{"compound": "AlGaAs2", "space_group": "Cm, no. 8", "system": "Cm order with 50% unlike pairs", "method": "GFN1-xTB (tight binding)", "energy relative to the Cm ordering with 44% unlike pairs [meV/atom]": -1.616}
{"compound": "Cd2SSe", "space_group": "Cm", "system": "Cm order with 56% unlike pairs", "method": "Stillinger-Weber (force field)", "energy relative to the Cm ordering with 44% unlike pairs [meV/atom]": -1.251}
{"compound": "GaAlP2", "space_group": "Cm, no. 8", "system": "Cm order with 56% unlike pairs", "method": "MACE-MPA-0+D3(BJ) (machine-learned potential)", "energy relative to the Cm ordering with 44% unlike pairs [meV/atom]": 0.160}
{"compound": "In3As2Sb", "space_group": "Cm, no. 8", "system": "Cm order with 50% unlike pairs", "method": "MACE-MPA-0 (machine-learned potential)", "energy relative to the Cm ordering with 44% unlike pairs [meV/atom]": -3.776}